Computed values

Within SevenNet-0 (machine-learned potential), MoCoPt2 (Cmcm, No. 63) is found to have an arithmetic mean of the Voigt and Reuss shear moduli of 52.43 GPa, a Young's modulus E in the Hill approximation of 146.1 GPa, a highest Γ-point phonon frequency of the simulation cell of 179.0 1/cm, a mixing enthalpy with respect to P63/mmc MoCo3 and P63/mmc MoPt3 of -30.83 meV per atom, a polycrystalline Poisson's ratio ν (Hill average) of 0.393 and a speed of sound (longitudinal, polycrystalline) of 4.362 km/s.